| Compound | Method | Remark | n-type SBH [eV] | p-type SBH [eV] |
|---|---|---|---|---|
| bcc Na (111)/tetragonal BaCu$_{2}$O$_{2}$ (100) Schottky contact | r2SCAN+rVV10 with HSE06 band edges | this method failed a lab check: a barrier's change between two metals on one substrate | 0.431 | 2.15 |
| C2/c Pd5B2(100) on R-3m RbNdS2(10-14) | r2SCAN+rVV10 with HSE06 band edges | this method failed a lab check: a barrier's change between two metals on one substrate; 4f levels left out | 0.980 | 2.10 |
| γ′-Cu$_{3}$Al (100)/rhombohedral BaTiO$_{3}$ (11-20) Schottky contact | r2SCAN+rVV10 with HSE06 band edges | this method failed a lab check: a barrier's change between two metals on one substrate | 0.223 | 3.44 |
| Fm-3m Cu(100) on P2/c InNbO4(010) | r2SCAN+rVV10 with HSE06 band edges | this method failed a lab check: a barrier's change between two metals on one substrate | 1.42 | 3.45 |